formula; case; method; remark; bond dissociation energy at 0 K [eV]
gas-phase atomization of CoBr to Co + Br; -; r2SCAN-D4//ωB97X-D3(BJ); "not checked against measurements; the double hybrid and the other functionals disagree"; 3.46
gas-phase dissociation TiEtCl2 → TiCl2 + C2H5; -; ωB97M-V//ωB97X-D3(BJ); not checked against measurements; 2.30
gas-phase dissociation HfPh(OMe)3 → Hf(OMe)3 + Ph; -; B2GP-PLYP-D3(BJ)//ωB97X-D3(BJ); not checked against measurements; 3.96
the gas-phase dissociation SiHClI2 → SiHI2 + Cl; -; CCSD(T)//ωB97X-D3(BJ); not checked against measurements; 4.44
loss of CO from Ir(CO)4 to give Ir(CO)3 in the gas phase; -; PBE0-D3(BJ)//ωB97X-D3(BJ); not checked against measurements; 1.57
gas-phase dissociation GaMe2(O2CH) → GaMe2 + O2CH; -; ωB97M-V//ωB97X-D3(BJ); not checked against measurements; 5.12
gas-phase dissociation Mo(iPrCp)H2 → Mo(iPrCp)H + H; -; ωB97M-V//ωB97X-D3(BJ); "not checked against measurements; a ground state's spin is unsure"; 2.84
gas-phase dissociation SnMe2(vinyl) → SnMe2 + C2H3; -; CCSD(T)//ωB97X-D3(BJ); not checked against measurements; 2.01
gas-phase dissociation MoO(OEt) → MoO + OEt; -; PBE0-D3(BJ)//ωB97X-D3(BJ); "not checked against measurements; a structure keeps a stray imaginary mode"; 4.32
the gas-phase dissociation Sc(OH) → Sc + OH; -; r2SCAN-D4//ωB97X-D3(BJ); not checked against measurements; 5.13
the gas-phase dissociation ClCO → CO + Cl; -; CCSD(T)//ωB97X-D3(BJ); not checked against measurements; 0.21
SnHBr2 → SnBr2 + H (gas phase); -; PBE0-D3(BJ)//ωB97X-D3(BJ); not checked against measurements; 1.08
gas-phase dissociation In(NHMe)3 → In(NHMe)2 + NHMe; -; B2GP-PLYP-D3(BJ)//ωB97X-D3(BJ); not checked against measurements; 2.65
gas-phase dissociation NEtMe2 → CH2NMe2 + CH3; parent molecule: ethyldimethylamine; PBE0-D3(BJ)//ωB97X-D3(BJ); not checked against measurements; 3.29
RuF3(OH) → RuF2(OH) + F (gas phase); -; CCSD(T)//ωB97X-D3(BJ); "not checked against measurements; a ground state's spin is unsure"; 3.50
gas-phase dissociation Zr(MeCp)Me(OMe) → Zr(MeCp)(OMe) + CH3; -; ωB97M-V//ωB97X-D3(BJ); not checked against measurements; 3.09